Within r2SCAN on HSE06 geometries, Ge incorporated on the Al sublattice adjacent to the Al vacancy (GeAl–VAl) in alpha-Al2O3 (space group #167) (charge 0, spin 1, about C1 symmetry, nucleus: Ge with 6 O at 1.84 to 1.95 Å, part of the defect, 3.81 Å from the atom with the most spin) (remark: the ground state is unsure) is found to have a quadrupole coupling eQVzz/h of ⁷³Ge of -7.26 MHz and a net spin on the atom (in its Voronoi cell) of 0.000 electrons.

Within PBEsol on r2SCAN geometries, interstitial Bi in amorphous Al2O3 (mean of per-cell minimum-energy sites) (remark: not checked against measurements; a learned potential made the glass) is found to have a transition level above valence band (+3/+1) of 1.64 eV and a transition level above valence band (+1/-1) of 2.70 eV.

the P21/c monoclinic phase of Hf0.5Zr0.5O2 with Al dopants at 6.25% of cation sites and charge-neutralizing O vacancies at 1.56% of sites (epitaxially strained to the (111) plane of the polar phase at -1% biaxial strain, in its own lowest-energy orientation, single Hf15Zr15Al2O63 SQS) was studied in HSE06 on r2SCAN+rVV10 geometries (remark: not checked against measurements; the monoclinic phase is strongly distorted), where its calculated band gap (counting any defect levels) equals 5.8 eV.

SiH(NMe2)3 adsorbed on bare θ-TaN(0001), ending in Ta (coverage 1.12 per nm², reacted: split into SiC6H17N3 (on Ta) and 2 × H (on Ta), 1 Si-H and 1 C-H bonds opened) was studied in r2SCAN+rVV10 (remark: this method missed its lab check; the surface is metastable, as it has a lower form; other products may be lower), where its reactive adsorption energy from the gas (negative if exothermic) equals -6.88 eV.

the gas-phase dissociation SiMe(NH2)3 → SiMe(NH2)2 + NH2 was studied in B2GP-PLYP-D3(BJ)//ωB97X-D3(BJ) (remark: not checked against measurements), where its bond dissociation energy at 0 K equals 4.71 eV.

Within ωB97M-V/SMD//B3LYP-D4, the aqueous cleavage of the Si-O bond of Si(OSiH3)(OH)2-OSiH3 (a cluster model of SiO2) by water (helped by acetic acid) (3 additional explicit H₂O, etchant at 1 mol L⁻¹, associative reaction path) (remark: this method missed its lab check) is found to have a gas-phase electronic part of the Gibbs energy barrier at 25 °C of -2.3 kJ/mol, a continuum solvation part of the Gibbs energy barrier at 25 °C of 6.2 kJ/mol, a zero-point part of the Gibbs energy barrier at 25 °C of 12.5 kJ/mol, a thermal enthalpy part of the Gibbs energy barrier at 25 °C of -5.7 kJ/mol and an entropic (-TΔS) part of the Gibbs energy barrier at 25 °C of 69.0 kJ/mol.

the H3PO4-aided attack of water that breaks the Ge–Ge bond of the Ge cluster model Ge(GeH3)(OH)2-GeH3 in the aqueous phase (adduct-free direct pathway, 1 M etchant, 3 added explicit waters) was studied in ωB97M-V/SMD//B3LYP-D4 (remark: this method missed its lab check; ωB97M-V's barriers for Ge and SiGe are far above those from measured etch rates), where its Gibbs energy barrier at 25 °C (largest rise from the reactants or any minimum reached first) equals 142.9 kJ/mol, its log10 of the Eyring rate per bond in s⁻¹ (25 °C, 1 mol/L of etchant) equals -12.2 and its log10 of the second-order Eyring rate constant per bond in L mol⁻¹ s⁻¹ (25 °C, dilute limit) equals -12.2.

Within HSE06 on r2SCAN geometries, an In atom (bonded to 4 O; to 5 O without the defect; 2.10 Å from the defect) at an O vacancy holding one H (charge +1; as H on metal; the missing O was bonded to 1 In, 1 Ga and 1 Zn; nearest metals In at 2.1 Å, Zn at 2.4 Å, Ga at 3.3 Å, In at 3.5 Å and Zn at 3.7 Å) in low-density a-InGaZnO4 (ρ = 5.24 g/cm³) (remark: such values missed their lab check, which had only other elements; a learned potential made the glass; includes a lasting rearrangement of the glass) is found to have a quadrupole coupling C_Q of ¹¹⁵In of -274 MHz.